Within PBEsol, the neutral Ca vacancy (3-fold site) in BCa3Ir2 (C2/c, No. 15) (24 atoms per supercell, pure elements as reference) is found to have a formation energy E_f of 2.27 eV.
Within r2SCAN+D3(BJ)-ATM, a neutral Cs vacancy in Cs2AuAs (Cmcm) (32-atom cell, from the pure elements) (remark: doubtful: it includes the strain energy of another functional's geometry) is found to have a formation energy E_f of 1.35 eV.
A neutral In antisite on the Ca site in Al5Ba4CaIn (P-6m2, No. 187) (44 atoms per supercell, pure elements as reference) was studied in r2SCAN+SOC, where its formation energy E_f equals 0.49 eV.
A neutral Ta antisite on the Al site in AlCu2Ta (P4mm, No. 99) (32 atoms per supercell, pure elements as reference) was studied in r2SCAN+SOC, where its formation energy E_f equals 1.02 eV.
Within PBEsol, a neutral native Zn interstitial in GaMg14Zn (P-6m2, No. 187) (48 atoms per supercell, pure elements as reference) (remark: doubtful) is found to have a formation energy E_f of 0.76 eV.
Within PET-OMAD-S (machine-learned potential), a neutral native Cd interstitial in ordered Cd0.5Zn0.5Se0.5Te0.5 (R3m, No. 160) (28 atoms per supercell, pure elements as reference) is found to have a formation energy E_f of 1.20 eV.
Within vdW-DF, a neutral native Ru interstitial in RuSb2Y6 (P-62m, No. 189) (27 atoms per supercell, pure elements as reference) (remark: doubtful: it includes the strain energy of another functional's geometry) is found to have a formation energy E_f of 0.51 eV.
Within HSE06, a neutral Ge interstitial in Ge2Si (C2221) (24-atom cell, Ge-rich) (remark: doubtful: it includes the strain energy of another functional's geometry) is found to have a formation energy E_f of 2.79 eV.
A neutral Y antisite on the Ca site in CaGe2Pd5Y (P4/mmm, No. 123) (36 atoms per supercell, pure elements as reference) was studied in HSE06 (remark: doubtful: it includes the strain energy of another functional's geometry), where its formation energy E_f equals -1.37 eV.
Within PBEsol, the neutral Tl vacancy (9-fold site) in Cl5FeTl3 (Fmmm, No. 69) (36 atoms per supercell, pure elements as reference) is found to have a formation energy E_f of 0.62 eV.
Within r²SCAN, the neutral Pt vacancy (next to 4 Mg and 8 Pt) in MgPt6Sn (P4/mmm, No. 123) (32 atoms per supercell, pure elements as reference) is found to have a formation energy E_f of 2.07 eV.
A neutral S antisite on the Pt site in PtSTe (C2/m, No. 12) (36 atoms per supercell, pure elements as reference) was studied in r2SCAN+rVV10, where its formation energy E_f equals 2.17 eV.
A neutral Zn antisite on the Ga site in AuGaTiZn (Pmmm, No. 47) (32 atoms per supercell, pure elements as reference) was studied in HSE06 (remark: doubtful: it includes the strain energy of another functional's geometry), where its formation energy E_f equals 0.62 eV.
The neutral Pt vacancy (site 2 of 4) in Pt9Sc2Zn (P4/mmm, No. 123) (24 atoms per supercell, pure elements as reference) was studied in PBEsol, where its formation energy E_f equals 1.96 eV.
A neutral Hf vacancy in HfRuSb (F-43m) (24-atom cell, from the pure elements) was studied in PBEsol, where its formation energy E_f equals 2.91 eV.
Within PBEsol, a neutral Ga vacancy in Ti6Ga2N (P4/mmm) (36-atom cell, from the pure elements) is found to have a formation energy E_f of 3.51 eV.
Within HSE06, a neutral Hf antisite on the Ta site in C5HfNb2Ta2 (C2/m, No. 12) (30 atoms per supercell, pure elements as reference) (remark: doubtful: it includes the strain energy of another functional's geometry) is found to have a formation energy E_f of -0.74 eV.
Within r²SCAN, a neutral Al-on-Ni antisite in MgPtNiAl (F-43m) (32-atom cell, from the pure elements) is found to have a formation energy E_f of 0.68 eV.
Within N12, a neutral native Cl interstitial in CdCl6Na2Sn (R3, No. 146) (40 atoms per supercell, pure elements as reference) (remark: doubtful: it includes the strain energy of another functional's geometry) is found to have a formation energy E_f of 0.99 eV.
The neutral Pb vacancy (next to 5 Se and 1 Te) in Pb3Se3SnTe (Amm2, No. 38) (32 atoms per supercell, pure elements as reference) was studied in MS0 (remark: doubtful: it includes the strain energy of another functional's geometry), where its formation energy E_f equals 1.44 eV.
Within HSE06, a neutral native Se interstitial in Cu2Se5Sr2Zr (C2/m, No. 12) (30 atoms per supercell, pure elements as reference) (remark: doubtful: it includes the strain energy of another functional's geometry) is found to have a formation energy E_f of 1.52 eV.
A neutral H interstitial in K3BiAs6Se12 (P-3) (44-atom cell, from the pure elements) was studied in HSE06 (remark: doubtful: it includes the strain energy of another functional's geometry), where its formation energy E_f equals 1.58 eV.
Within r²SCAN, a neutral Hf-on-Rh antisite in Hf2Ti3Rh (R-3m) (24-atom cell, from the pure elements) (remark: doubtful: it includes the strain energy of another functional's geometry) is found to have a formation energy E_f of 3.90 eV.
The neutral Cr vacancy (site 3 of 3) in pseudo-hollandite Cr5S8Tl (28 atoms per supercell, pure elements as reference) was studied in r²SCAN (remark: not the ground state), where its formation energy E_f equals 4.26 eV.